Task: estimate the rev-vdW-DF2 result for the band of the O-H stretch of weakly hydrogen-bonded OH bonded to three La (one mode per cell) at the reacting site after the step O-H* + O-HfCl3* → (O)2HfCl2* + HCl (earlier: HfCl4 binds at O-H and loses Cl as HCl) on hydroxylated hexagonal La2O3(0001) with 10.0 × 10¹⁴ OH per cm² (1.2 nm² cell) (remark: one of several forms of this termination; the product may have lower forms).
Answer: average length of the stretching bonds 0.974 Å

Task: estimate the r2SCAN result for hafnium diboride in P6/mmm (AlB2-type structure, in shear on (0001) along [2-1-10], other stresses relaxed).
Answer: frequency of the softest non-translational phonon mode in a small supercell under 24.5% shear strain (negative values denote imaginary modes) -1.28 THz

Q: What does HSE06-D3(BJ)//r2SCAN+rVV10 give for the reaction Fe* + 3 F* + Sn(acac)2(g) → Fe vacancy + FeF2(acac)(g) + SnF(acac)(g) at a top Fe atom (originally bonded to 5 F) on fivefold site on the (01-12) surface of FeF3 (1.33 nm² cell) (remark: r2SCAN+rVV10 missed its lab check on which materials etch)?
A: The overall reaction energy per atom removed is 3.13 eV.

Q: What does PBEsol ΔSCF on r2SCAN geometries give for an Al atom (bonded to 1 H at 1.78 Å, 1 O at 1.97 Å and 4 Ti at 2.74 to 2.88 Å; bonded to the added H; in the electrode's outer plane) at interstitial H (0.9 Å outside the electrode's outer plane) in a stack of non-crystalline HfO2 confined between the (001) faces of two Ti3AlC electrodes (remark: atoms' shifts narrowly missed their lab check; one small model of the interface; the stack's own moments are left out; the frozen core made Al's shifts 12% off in test molecules)?
A: The Al 2p core-level shift relative to the mean binding energy inside the defect-free electrode is 0.59 eV, the Al 2p binding energy shift due to initial-state effects, relative to the line averaged over the electrode interior before the defect is introduced is 0.47 eV and the final-state contribution to the Al 2p core-level shift relative to the mean line inside the electrode without the defect is 0.12 eV.

Q: What does r2SCAN+rVV10 give for the reaction CoCl2(CO)* + CO(g) → CoCl2(CO)2* at a top Co atom (originally bonded to 5 O) on bare CoO(100) (1.42 nm² cell) (remark: not checked against measurements; a state is an ion pair, not a neutral adsorbed molecule; a state may be metastable; another spin state is close in energy; its electronic state is in doubt)?
A: The ΔE of ligand uptake is -0.82 eV.

Q: What does r2SCAN on HSE06 geometries give for Li(Ga)-S(N) in wurtzite gallium nitride in P6_3mc (charge 0, spin 1/2, about Cs symmetry, nucleus: S with 3 Ga at 2.23 to 2.25 Å and 1 Li at 2.25 Å, part of the defect, 3.19 Å from the atom with the most spin)?
A: The ³³S nuclear quadrupole coupling constant is 8.18 MHz and the atomic spin population (Voronoi partitioning) is 0.032 electrons.

Q: What does LAK on r2SCAN geometries give for a Ga atom (with a share of the trapped electrons; neighbours O at 1.86, 1.88 and 1.90 Å; nearest metal In at 2.50 Å; 2.56 Å from the defect) at interstitial H (charge -1; as a hydroxyl; nearest metals Ga at 2.3 Å, Ga at 2.4 Å, Ga at 2.6 Å, Ga at 3.0 Å and In at 3.3 Å) in amorphous oxide of In and Ga in the atomic ratio 1:2 (remark: such values missed their lab check; a learned potential made the glass; metals trap two of the electrons, and in HSE06 such forms are almost never as stable as charge +1)?
A: The C_Q (e²qQ/h) of ⁷¹Ga is 14.3 MHz and the asymmetry parameter of the nuclear quadrupole interaction is 0.87.

Q: What does r2SCAN + T-matrix and Boltzmann transport give for the point defect As(Al) in wurtzite aluminum nitride in P6_3mc (charge -1, 1 unpaired electron, no free-carrier scattering, 1e20 defects/cm³) (remark: this method missed its lab check on dopants that give free carriers; the defect's scattering is probably a little low; leaves out scattering by the defect's spin or reorientation)?
A: The κ_lat perpendicular to c at room temperature is 105 W/m-K and the lattice contribution to the thermal conductivity in the c direction at room temperature is 106 W/m-K.

Q: What does RPBE give for O solute atom at the Σ9 (221) symmetric tilt grain boundary about the [1-10] axis in body-centred cubic W (one solute atom per 0.90 nm²) (remark: the same calculation in r2SCAN missed its lab check)?
A: The energy change on moving the solute from an interstitial site in bulk W to the most stable segregation site is -3.28 eV.

Task: estimate the r2SCAN result for a Ga atom (bonded to 4 O; 3.87 Å from the defect) at interstitial H (charge -1; as a hydroxyl; nearest metals Ga at 2.4 Å, In at 2.5 Å, In at 2.8 Å, In at 3.0 Å and In at 3.6 Å) in amorphous In-Ga-Zn oxide (In:Ga:Zn = 3:2:1) (remark: such values missed their lab check; a learned potential made the glass; it may ionize in a larger cell; metals trap two of the electrons, and in HSE06 such forms are almost never as stable as charge +1).
Answer: C_Q (e²qQ/h) of ⁷¹Ga 14.8 MHz and asymmetry parameter of the nuclear quadrupole interaction 0.20

Task: estimate the RPBE on r2SCAN geometries result for Nb on Si's site in Pd2Si in P-62m (the lowest of the inequivalent sites) (remark: not checked against measurements).
Answer: solution energy of Nb relative to bulk Nb and bulk Si 1.88 eV

Q: What does rev-vdW-DF2 give for the surface reaction (CH3)2NNH2* → CH3N(CH2)NH2* + H* over Ru(0001) at a Me-amd coverage of 3.1 per nm² (1.59 nm² cell, Me-amd: N,N'-dimethylacetamidinate) (remark: this method missed its lab check on clean surfaces' barriers; any barrier to entering the layer is left out)?
A: The apparent activation energy relative to the gas-phase reactant is 0.21 eV.